Q: What does rMS-RPBEl give for LaCuIn2 (Cmcm)?
A: The calculated band gap is 0.00 eV.

Q: What does EAM (force field) give for AlCuMg2 (P6_3/mmc, #194)?
A: The shear modulus (Hill average) is 12.46 GPa, the Young's modulus (Hill average) is 34.98 GPa, the elastic constant C11 is 78.71 GPa, the elastic constant C12 is 67.84 GPa, the elastic constant C13 is 44.56 GPa and the elastic constant C33 is 77.11 GPa.

Q: What does r2SCAN meta-GGA give for a calcium-on-gold substitution (Ca_{Au}) in L12 AuCu3 (Pm-3m, #221) (substitution level 1/8)?
A: The lattice constant a is 3.759 Å, the mean distance from the doped site to its 12 nearest neighbours is 2.726 Å and the change in volume per atom is 2.117 %.

Task: estimate the MS0 result for BaMgO2 (Pnma, #62) (remark: doubtful: it includes the strain energy of another functional's geometry).
Answer: formation energy -2.75 eV per atom

Q: What does r2SCAN meta-GGA give for Fe13Ge3 (Pm-3m, #221)?
A: The density of states within about 0.4 eV of the Fermi level is 0.667 states/eV per atom, the spin polarisation near the Fermi level is -42.27 % and the largest spin moment on one atom is 2.761 μB.

Task: estimate the rVV10 result for a sheet of SnBiSbTe4 (P2/m) (1 layer) (remark: doubtful).
Answer: hole mass (harmonic mean over directions) 0.414 m_e

Task: estimate the PET-OMat-S (machine-learned potential) result for AgMnZn (P4/nmm, #129).
Answer: bulk modulus 104 GPa

Q: What does DFT (PBEsol) give for AgBaInMg2 (Fmm2, #42)?
A: The lattice constant a is 6.595 Å, the lattice constant b is 6.621 Å, the lattice constant c is 12.56 Å, the density is 4.949 g/cm³, the mean distance to the nearest neighbour is 2.982 Å and the mean distance from Ag to its 5 nearest neighbours is 2.838 Å.

Q: What does r2SCAN meta-GGA give for a sodium-on-tantalum substitution (Na_{Ta}) in beta-NTa2 (substitution level 1/18)?
A: The lattice constant a is 5.295 Å, the lattice constant c is 4.926 Å, the mean distance from the doped site to its 3 nearest neighbours is 2.247 Å and the change in volume per atom is 0.349 %.

Task: estimate the DFT (PBEsol) result for a germanium-on-lead substitution (Ge_{Pb}) (6-fold site) in O3Pb2 (R-3, #148) (substitution level 1/16).
Answer: lattice constant a 5.676 Å, lattice constant c 17.74 Å, mean distance from the doped site to its 6 nearest neighbours 1.937 Å and change in volume per atom -1.369 %

Task: estimate the r2SCAN-L result for a neutral vacancy on the strontium sublattice (V_{Sr}) (14-fold site) in Al6Sr5 (P-6m2, #187) (33-site supercell, μ_Al at the Al-rich limit) (remark: doubtful: it includes the strain energy of another functional's geometry).
Answer: formation energy 0.80 eV

Q: What does rev-vdW-DF2 give for a sheet of Hf3SnSe8 (P2/m) (2 layers)?
A: The work function is 5.97 eV.